Computed values

Y3NiBS7 [P63]; r²SCAN, with HSE06's ε∞; static dielectric constant: 14
orthorhombic Al<sub>23</sub>KO<sub>34</sub> [#38]; HSE06; static dielectric constant: 10
scheelite-type calcium selenate; r²SCAN; static dielectric constant: 10